Cd3ZnSe4 (Cm)
functional: r2SCAN+D3(BJ)
formation energy: -0.74 eV per atom

Sn2Ge3Si3 (Amm2)
functional: DFT (PBEsol)
formation energy: 0.10 eV per atom

KInCl4 (I-4)
functional: r2SCAN meta-GGA
formation energy: -1.65 eV per atom

Zr3Cd3Cu2 intermetallic (P-62m)
functional: DFT (PBEsol)
formation energy: -0.13 eV per atom

Rb2NaAsBr2Cl4 (I4/mmm)
functional: MS-B86bl
formation energy: -1.34 eV per atom

Ti2O3 (Immm)
functional: DFT (PBEsol)
formation energy: -3.02 eV per atom
measured: Ti2O3 (R-3c): formation enthalpy -1500 kJ/mol (298 K)

In4AlPSb4 (R3m)
functional: MS-B86bl
remark: doubtful: it includes the strain energy of another functional's geometry
formation energy: -0.09 eV per atom

TaNbW2C3 (R3m)
functional: PET-MAD-S 1.6 (machine-learned potential)
formation energy: -0.27 eV per atom

Y3Tl3ZrTe8 (R-3m)
functional: r2SCAN meta-GGA
formation energy: -1.22 eV per atom

Sn4S3Te (C2/m)
functional: DFT-LDA
formation energy: -0.56 eV per atom

Ag2GaBSe4 (I-4)
functional: PET-OMAD-S+D3(BJ) (machine-learned potential)
formation energy: -0.19 eV per atom

CdZn5S3Te3 (P3m1)
functional: DFT (PBEsol)
formation energy: -0.49 eV per atom